DFT results

| compound | space group | case | functional | result |
|---|---|---|---|---|
| TeSO5(0 0 1) | P-1, no. 2 | top layer O (out of SO), then O, O, S (out of SO) and O | r2SCAN+rVV10 | outward displacement of the outermost O atoms relative to the slab centre 0.18 angstrom |
| LaMg2Ni2 | C2/m | (001) surface, ending in Mg over Ni | r²SCAN | outward displacement of the outermost Mg atoms relative to the slab centre -0.08 angstrom |
| Sc2MgPd4Al(0 0 1) | P4/mmm, no. 123 | top layer half a layer of ScMg, then 2 Pd | r²SCAN | outward displacement of the outermost Sc atoms relative to the slab centre -0.28 angstrom; outward displacement of the outermost Mg atoms relative to the slab centre -0.15 angstrom |
| alpha-ThSi2-type LaGe2 | I41/amd | (001) surface, ending in Ge over La | r²SCAN | outward displacement of the outermost Ge atoms relative to the slab centre -0.35 angstrom |
| V3SiC(1 0 0) | Pnma, no. 62 | top layer V (out of VC), then V, C (out of VC) and Si | r²SCAN | outward displacement of the outermost V atoms relative to the slab centre 0.16 angstrom |
| alpha-copper(II) orthovanadate(0 0 1) | P-1, no. 2 | top layer O, then O and Cu | r²SCAN | outward displacement of the outermost O atoms relative to the slab centre -0.07 angstrom |
| calcium manganese diphosphate(1 0 0) | P-1, no. 2 | top layer O, then O | r2SCAN+U | outward displacement of the outermost O atoms relative to the slab centre -0.35 angstrom |
| Y2Mg3Ag2 | C2/m | (31-1) surface, ending in Ag over Y | r²SCAN | outward displacement of the outermost Ag atoms relative to the slab centre -0.05 angstrom |
| orthorhombic molybdenum hemicarbide(0 0 1) | - | top layer Mo, then C | r²SCAN | outward displacement of the outermost Mo atoms relative to the slab centre -0.31 angstrom |
| orthorhombic dicobalt silicide(1 0 0) | - | top layer Co, then Co and Si | r²SCAN | outward displacement of the outermost Co atoms relative to the slab centre -0.22 angstrom |
| CaFe2Sb2(PO4)6(0001) | R-3, no. 148 | top layer Fe, then 3 O | r2SCAN+U | outward displacement of the outermost Fe atoms relative to the slab centre -1.33 angstrom |
| Ca3Si2O7 | P21/c | (001) surface, ending in O over Ca and SiO2 | r²SCAN | outward displacement of the outermost O atoms relative to the slab centre -0.50 angstrom |
| Hf5Te4 | I4/m | (110) surface, ending in Te over Hf | r²SCAN | outward displacement of the outermost Te atoms relative to the slab centre 0.02 angstrom |
| Hf2ZrN2(01-12) | R-3m, no. 166 | top layer Hf, then N | r²SCAN | outward displacement of the outermost Hf atoms relative to the slab centre -0.15 angstrom |
| normal spinel magnesium indate(1 0 0) | - | top layer half a layer of Mg, then In2O4 | r²SCAN | outward displacement of the outermost Mg atoms relative to the slab centre -1.04 angstrom |
| Ca2Rh5B4(1 1 1) | Fmmm, no. 69 | top layer half a layer of Rh, then Ca | r²SCAN | outward displacement of the outermost Rh atoms relative to the slab centre -0.07 angstrom |
| YNiBC(0 0 1) | P4/nmm, no. 129 | top layer YC, then B | r²SCAN | outward displacement of the outermost Y atoms relative to the slab centre -0.03 angstrom; outward displacement of the outermost C atoms relative to the slab centre 0.02 angstrom |
| HfCu2P2 | P-3m1 | (10-11) surface, ending in Cu over P | r²SCAN | outward displacement of the outermost Cu atoms relative to the slab centre -0.56 angstrom |
| Sc2PtZn | Fm-3m | (111) surface, ending in half a plane of Zn over Sc | r²SCAN | outward displacement of the outermost Zn atoms relative to the slab centre -0.17 angstrom |
| Hf2NbSi2(2 0 1) | P4/mbm, no. 127 | top layer Si, then Hf | r²SCAN | outward displacement of the outermost Si atoms relative to the slab centre 0.04 angstrom |
| tin(II) oxide(1 3 0) | Pmn21, no. 31 | top layer SnO, then SnO | r2SCAN+rVV10 | outward displacement of the outermost O atoms relative to the slab centre -0.18 angstrom; outward displacement of the outermost Sn atoms relative to the slab centre 1.09 angstrom |
| YMg4Cu(1 1 0) | Cmmm, no. 65 | top layer half a layer of Mg, then Mg and Mg | r²SCAN | outward displacement of the outermost Mg atoms relative to the slab centre -0.22 angstrom |
| Ag2CdSiO4(1 1 0) | I-4, no. 82 | top layer half a layer of AgCd, then O | r²SCAN | outward displacement of the outermost Ag atoms relative to the slab centre -0.53 angstrom; outward displacement of the outermost Cd atoms relative to the slab centre -0.86 angstrom |
| Eu2SiN3(0 1 0) | Cmce, no. 64 | top layer Eu, then N | r²SCAN | outward displacement of the outermost Eu atoms relative to the slab centre -0.09 angstrom |